Calculated properties

bare GaN(10-10), band of the antisymmetric C-H stretch of CH3 bonded to Si (the highest in wavenumber of 3 such; 2 modes per cell) at the reacting site after the step SiMe3(NMe2) → SiMe3* + NMe2*, 1.0 nm² cell; rev-vdW-DF2 (remark: the product may have lower forms); mean harmonic wavenumber weighted by IR intensity: 3075 cm⁻¹
ordered Hf0.5Zr0.5O2 [P21, No. 4], point defect Sc_Zr, ordered alloy, elemental reference states for all atomic chemical potentials; rev-vdW-DF2 with HSE06 band edges (remark: not checked against measurements); midgap formation energy: 0.53 eV; stable charge state q at midgap E_F: -1 e
near-interface Si dangling bond with three O back-bonds at SiO2/Si-strained Si0.75Ge0.25(110), 4.3 Å into the amorphous SiO2 from interface 2, total charge 0, reaction: Si-H + H′2 → Si-H′ + HH′; RPBE + transition-state theory with a kT/h prefactor (remark: one path at one site in one model; the same calculation in HSE06 missed its lab check); log10 of the ZPE-corrected forward rate constant in s⁻¹ at 125 °C: -18.6; log10 of the ZPE-corrected forward rate constant in s⁻¹ at 400 °C: -5.5; base-10 logarithm of the reverse rate constant (s⁻¹) including zero-point energy at 125 °C: -16.7; base-10 logarithm of the reverse rate constant (s⁻¹) including zero-point energy at 400 °C: -4.3
monoclinic HfO2 [P21/c, No. 14], La_Hf–Ta_Hf, most stable configuration of each charge state; DFT-HSE06 (remark: not checked against measurements); relaxation volume ΔV_rel of the -1 charge state, Fermi energy at the valence band edge: 11.9 Å^3; relaxation volume at charge -1, Fermi level at the bottom of the conduction band: 11.9 Å^3
the gas-phase ligand exchange GaH2F + BH3 → GaH3 + BH2F; PW6B95-D3(BJ)//ωB97X-D3(BJ) (remark: not checked against measurements); ΔH_rxn at 298 K: -50.3 kJ/mol
Pd(111) + 7.6 F/nm² (adsorbed on the bare surface), surface unit cell of 0.79 nm²; r2SCAN+rVV10 (remark: a rebuilt layer, which a real surface needn't reach; its electronic state is in doubt; r2SCAN+rVV10's magnetism here may be an artefact); mean QTAIM (Bader) atomic charge in the starting surface, surface Pd subsequently bonded to 1 added F: -0.04 e; mean net atomic charge (Bader) after modification, surface Pd with 1 added F neighbours: 0.21 e; average initial length of the Pd–Pd back bonds left unbroken by the modification, for surface Pd atoms that bond to 1 added F: 2.754 angstrom; average backbond length to Pd after the modification for surface Pd bound to 1 of the added F (intact backbonds only): 2.766 angstrom
SiO2(101) (α-cristobalite, 4.9 single silanols/nm²), gain peak (mostly the O-H stretch of OH bonded to Hf; the higher in wavenumber of 2 such) in the infrared difference spectrum (after less before, reacting groups only, field normal to the surface, 20 cm-1 line width) of the step O-HfCl(OH)2* + H2O → O-Hf(OH)3* + HCl (earlier: HfCl4 binds at O-H and loses Cl as HCl, then H2O replaces the grafted group's Cl with OH, releasing HCl (twice)), 1.6 nm² supercell; r2SCAN+rVV10 (remark: not checked against measurements; the product may have lower forms); increase in I_IR per cell, reported as one line of the same peak amplitude: 100 km/mol
TiTaN2 [I41/amd, No. 141], point defect Pd_Ta, atomically ordered alloy; RPBE on r2SCAN geometries (remark: not checked against measurements); solution energy of Pd relative to bulk Pd and bulk Ta: 3.20 eV